| compound | system | theory | remark | result |
|---|---|---|---|---|
| (2×2)-O_fcc/Ir(111) at θ_O = 0.25 | Si atom (in C3H9Si; bonded to 3 C, and to O of the surface) of reacted SiHMe3 (split into C3H9Si (on O) and H (on O)), surface coverage 0.98 nm⁻² | r2SCAN ΔSCF on r2SCAN+rVV10 geometries | its lab check passed, but had no case like this; other products may be lower | Si 2p3/2 binding energy (referenced to the Fermi level, calibrated to one measured line) 100.82 eV |
| the reaction N2H4* + O* → NH2NH* + OH* on Ru(10-11) | - | r2SCAN+rVV10//rev-vdW-DF2 | not checked against measurements | ΔE$_{r}$ (each adsorbed species calculated separately) -0.39 eV |
| Ca-Zr co-doped wurtzite AlN with 16.7% Ca and 16.7% Zr on the cation sites | (0001) growth plane, +3% biaxial strain, one quasi-random Al$_{32}$Ca$_{8}$Zr$_{8}$N$_{48}$ simulation cell, free of domain walls | PBEsol | not checked against measurements | stiffness coefficient C11 231 GPa; stiffness coefficient C12 112 GPa; stiffness coefficient C13 106 GPa; stiffness coefficient C33 148 GPa; stiffness coefficient C44 92 GPa |
| gaseous W(O)H2 | name: dihydridooxotungsten | ωB97X-D3(BJ) | - | harmonic normal-mode frequency no. 1 of 6 counted from the lowest 302 cm^-1; harmonic normal-mode frequency no. 2 of 6 counted from the lowest 525 cm^-1; harmonic normal-mode frequency no. 3 of 6 counted from the lowest 774 cm^-1; harmonic normal-mode frequency no. 4 of 6 counted from the lowest 1094 cm^-1; harmonic normal-mode frequency no. 5 of 6 counted from the lowest 1891 cm^-1; harmonic normal-mode frequency no. 6 of 6 counted from the lowest 1926 cm^-1 |